First-principles data

Crystal	System	Method	Remark	Energy of the 0/-1 transition level relative to the valence-band edge of GaAs [eV]	Energy of the -1/-2 transition level relative to the valence-band edge of GaAs [eV]
gallium on the arsenic site near the Al2O3/GaAs(001) interface (As-terminated GaAs)	9.4 Å into the GaAs from interface 2, the lower As-terminated (001) face of GaAs against Al2O3, at a site bonded to 4 Ga	TASK	one site in one model; not converged with the cell's size; the same calculation in HSE06 missed its lab check	0.25	0.65